First-principles data

r2SCAN run on rhombohedral silicon carbide [R3̄, rhombohedral] finished: total magnetic moment per atom = 0.00 Bohr magnetons per atom
r2SCAN+rVV10 run on tetragonal Rb₄Bi₄O₁₁F [I4/mmm, tetragonal] finished: total magnetic moment per atom = 0.00 Bohr magnetons per atom